formula; symmetry; method; volume [Å3/atom]
monoclinic IrPt2B2; C2/m; PBEsol; 11.9